crystal, symmetry, system, theory, remark, result
ordered HgS0.5Te0.5, "P3m1, no. 156", uniaxial [0001] strain of +2%, PBEsol, without LO-TO splitting, highest phonon wavenumber at q = 0 (without LO–TO splitting) 234 cm^-1
Cs2NaAuCl6, "I4/mmm, no. 139", "ε_biax = +2.4% in the (110) plane, all other strains zero", MACE-MPA-0+D3(BJ) (machine-learned potential), -, strain energy 4.354 meV atom⁻¹; avg. in-plane stress (+ = tension) 0.859 GPa